Calculated properties

According to DFT-HSE06, a F interstitial defect paired with a substitutional Ge impurity in Si (spin magnetic moments of 1 and 0 μB in charge states 0 and -1, respectively, metastable in charge state 0) (remark: one charge is never the lowest (negative U); the pair isn't bound at some charges; such energies were too low in their lab check) has a vertical emission energy if radiative (electron capture at charge 0) of 0.88 eV and a vertical photoionization energy (hole release from charge 0) of 0.26 eV. At the HISS level, antisite Zn on the Ga sublattice paired with antisite Ga on the Zn sublattice in ZnGaInO₄ (space group P2/m) (no cation disorder, net spin moment 1 μB in charge state +1 and 0 μB in charge state 0, charge state 0 being a metastable configuration) (remark: such values missed their lab check) shows a vertical emission energy if radiative (electron capture at charge +1) of 1.94 eV and a vertical photoionization energy (hole release from charge +1) of 2.10 eV. At the DFT-r2SCAN level, Ti on Si's site in Si2N2O (space group Cmc21) (net spin 2 μB at charge -2 and 1 μB at charge -3, in a metastable form at charge -2) (remark: one charge is never the lowest (negative U); a lower electronic state was found; such energies were too low in their lab check) shows a vertical emission energy if radiative (electron capture at charge -2) of 1.13 eV, a vertical photoionization energy (electron release from charge -3) of 3.31 eV, a vertical emission energy if radiative (hole capture at charge -3) of 2.32 eV and a vertical photoionization energy (hole release from charge -2) of 4.49 eV. According to DFT-HSE06, Mn replacing Mg in MgO (μ_tot(q = +1) = 4 μB, μ_tot(q = 0) = 5 μB) (remark: such energies were too low in their lab check) has a vertical emission energy if radiative (electron capture at charge +1) of 2.07 eV, a vertical photoionization energy (electron release from charge 0) of 5.48 eV, a vertical emission energy if radiative (hole capture at charge 0) of 1.06 eV and a vertical photoionization energy (hole release from charge +1) of 4.47 eV. According to DFT-r2SCAN, vanadium replacing Zr in monoclinic ZrO₂ (space group P2₁/c) (μ_tot(q = 0) = 1 μB, μ_tot(q = -1) = 2 μB) (remark: the host also self-traps holes; such energies were too low in their lab check) has a vertical emission energy if radiative (hole capture at charge -1) of 1.17 eV and a vertical photoionization energy (hole release from charge 0) of 3.16 eV. According to DFT-r2SCAN, La replacing Hf paired with C replacing O in monoclinic HfO₂ (space group P2₁/c) (4-coordinate O site, mean O–Hf bond length 2.20 Å, spin-only moments 1 μB (charge -2) and 0 μB (charge -3), charge -3 in a higher-lying local minimum) (remark: the pair isn't bound at some charges; the host also self-traps holes; such energies were too low in their lab check) has a vertical emission energy if radiative (hole capture at charge -3) of 2.31 eV and a vertical photoionization energy (hole release from charge -2) of 4.09 eV. At the HISS level, a H interstitial defect paired with Zn replacing In in cubic In₂O₃ (6-coordinate In site, mean In–O bond length 2.19 Å, spin-only moments 1 μB (charge +1) and 0 μB (charge 0), charge 0 in a higher-lying local minimum) (remark: such values missed their lab check) shows a vertical emission energy if radiative (electron capture at charge +1) of 1.16 eV. At the HISS level, Sn replacing Si paired with P replacing Si in alpha-quartz SiO₂ (spin magnetic moments of 1 and 0 μB in charge states 0 and -1, respectively, metastable in charge state 0) (remark: such values missed their lab check) shows a vertical emission energy if radiative (electron capture at charge 0) of 1.17 eV, a vertical photoionization energy (electron release from charge -1) of 4.89 eV, a vertical emission energy if radiative (hole capture at charge -1) of 4.09 eV and a vertical photoionization energy (hole release from charge 0) of 7.80 eV.